First-principles data

We ran HSE06 on layered perovskite K2SrTa2O7 (-2% uniaxial strain along [110]) and found that its mean electron mass is 0.44 electron masses.
When C3H3N7S3 in P-1, triclinic (at 4.5 GPa) is calculated with HISS (remark: doubtful), the mean electron mass is 0.81 electron masses.
We ran PBEsol on tialite (Al2TiO5) (-1% uniaxial strain along [001]) and found that its mean electron mass is 2.53 electron masses.
We ran HSE06+D3(BJ) on C4H4N8 in P21/c, monoclinic (at 4 GPa) and found that its mean electron mass is 1.30 electron masses.
When Cs2NaYbCl6 in Fm-3m, cubic is calculated with mBEEF, the mean electron mass is 1.55 electron masses.
We ran r2SCAN on BaAg2GeSSe3 in P1 (remark: doubtful) and found that its mean electron mass is 0.45 electron masses.
When AuTlCl4 in C2/m, monoclinic is calculated with rev-vdW-DF2 (remark: doubtful), the mean electron mass is 1.08 electron masses.
We ran HISS on C7H5N in Pc and found that its mean electron mass is 2.01 electron masses.
We ran HSE06 on NaCdInCl6 in P312, trigonal and found that its mean electron mass is 0.46 electron masses.
When Ge2H2Cl4 in P21/c, monoclinic is calculated with HSE06, the mean electron mass is 1.94 electron masses.
We ran r2SCAN on Sr3Ga2As4 in C2/c (-1.6% biaxial strain in the (100) plane) and found that its mean electron mass is 0.33 electron masses.
We ran r2SCAN+D3(BJ) on Al2Te2ClBr in Cm and found that its mean electron mass is 0.35 electron masses.
When RbZnCO3F in P-6m2, hexagonal is calculated with r2SCAN+D3(BJ), the mean electron mass is 0.41 electron masses.
When CsAgS3 in C2/c, monoclinic (-1% biaxial strain in the (001) plane) is calculated with HSE06, the mean electron mass is 0.53 electron masses.
We ran PBEsol+D3 on BSe in R-3m, rhombohedral (at 3 GPa) and found that its mean electron mass is 0.32 electron masses.
We ran PBEsol on CaHfPb2O6 in P4mm, tetragonal and found that its mean electron mass is 0.28 electron masses.
When ordered Sn0.5Ge0.5S0.5Te0.5 in Pm, monoclinic (-1.5% uniaxial strain along [010]) is calculated with PBEsol (remark: doubtful: the gap is so narrow that the bands may be inverted), the mean electron mass is 0.28 electron masses.
We ran r2SCAN on BaK2GeSSe3 in P1, triclinic and found that its mean electron mass is 0.56 electron masses.
When RbY2TlSe4 in P-6m2, hexagonal is calculated with r2SCAN, the mean electron mass is 0.72 electron masses.
We ran HSE06 on ordered AlP0.75As0.25 in R3m, rhombohedral and found that its mean electron mass is 0.31 electron masses.
We ran r2SCAN+D3(BJ) on C5H4N2O3Se2 in P-1, triclinic (on the lattice of C5H4N2O3S2) and found that its mean electron mass is 2.32 electron masses.
We ran PBEsol on WTeO6 in Cmmm, orthorhombic (-1.6% biaxial strain in the (100) plane) and found that its mean electron mass is 0.41 electron masses.
We ran PBEsol on half-Heusler TiPtGe in F-43m, cubic (+1.5% uniaxial strain along [110], other dimensions held) (remark: doubtful) and found that its mean electron mass is 0.55 electron masses.
We ran HISS on Sr2ZnPBi in P21/m, monoclinic (remark: doubtful) and found that its mean electron mass is 0.12 electron masses.
We ran r2SCAN+D3(BJ) on Mg2CdI6 in C2/m, monoclinic (at 2 GPa) and found that its mean electron mass is 0.62 electron masses.
We ran HSE06 on Mg4CdZnS6 in P2/m (at 8 GPa) and found that its mean electron mass is 0.31 electron masses.
When C6NH6Br3 in P21/m (-3% biaxial strain in the (001) plane, other dimensions held) is calculated with r2SCAN+D3(BJ) (remark: doubtful), the mean electron mass is 2.34 electron masses.
We ran LDA on Ge4H8N2S2 in C2/c, monoclinic and found that its mean electron mass is 0.60 electron masses.
When MgSiS3 in C2/c, monoclinic is calculated with r2SCAN, the mean electron mass is 0.43 electron masses.
When Au2CdSiS4 in Pmn21, orthorhombic is calculated with r2SCAN, the mean electron mass is 0.59 electron masses.
We ran PBEsol on ordered Cd0.25Zn0.75O in Cm, monoclinic (on the lattice of MgZn3O4) and found that its mean electron mass is 0.09 electron masses.
When C26H10F4S4 in P21/c (at 2 GPa) is calculated with r2SCAN+rVV10, the mean electron mass is 3.80 electron masses.